At the r2SCAN with HSE06 band edges level, interstitial H in Ti2Ir2BiAs [Pm] (in the growth that favours it most) shows a formation energy with Fermi level at valence band top (charge +1) of 0.79 eV, a formation energy with Fermi level at valence band top (charge -1) of 2.81 eV, a formation energy with Fermi level at valence band top (charge -2) of 4.19 eV and a formation energy with Fermi level at valence band top (charge -3) of 6.12 eV.
According to r2SCAN with HSE06 band edges, a Li-site vacancy in orthorhombic lithium orthogermanate (Li4GeO4) [Cmcm] (8g (0.15, 0.27, 0.25), in the defect's most favourable growth limit) (remark: further charges may be stable) has a formation energy with Fermi level at valence band top (charge 0) of 1.52 eV and a formation energy with Fermi level at valence band top (charge -1) of 3.04 eV.
At the r2SCAN with HSE06 band edges level, Sr on Hf's site in alpha-NaFeO2-type SrHfN2 [R-3m] (in the growth that favours it most) shows a formation energy with Fermi level at valence band top (charge -2) of 4.39 eV.
At the r2SCAN with HSE06 band edges level, Nb replacing Hf in orthorhombic Er2HfS5 [Pnma] (at the chemical potential limit most favorable to the defect) shows a formation energy with Fermi level at valence band top (charge +1) of -0.60 eV, a formation energy with Fermi level at valence band top (charge 0) of 0.69 eV and a formation energy with Fermi level at valence band top (charge -1) of 2.49 eV.